Calculated properties

Compound, Space group, Case, Functional, Result
AuGa, No. 62, (210) facet, r2SCAN+rVV10, surface energy 1.10 J/m2
MgAs2, Pna21, -, r2SCAN+rVV10, density 3.62 g/cm³; cohesive energy 3.01 eV/atom
Ti3GeO8, No. 65, -, r2SCANh, "electronic permittivity 5.73; lowest optical vibration at Γ -92 cm⁻¹; highest vibration at Γ, with the longitudinal shift 836 cm⁻¹"
Nb2GeSi2As, P4mm, -, DFT-r2SCAN, density 6.67 g/cm³; energy above competing phases 10 meV/atom; cohesive energy 5.34 eV/atom; states at Fermi level 0.27 per eV per atom
AlHf6N4, P63/mmc, -, DFT-r2SCAN, net magnetic moment 0.00 μB/atom
Cu2Pd3O8, No. 2, -, r2SCAN+U, density 6.00 g/cm³; energy above competing phases 21 meV/atom
Zn3SiAs2Se2, No. 115, -, r2SCAN+rVV10, volume 21.8 Å³/atom
Rb4SnO4, No. 14, -, DFT-r2SCAN, shear modulus 8 GPa; Young's modulus 23 GPa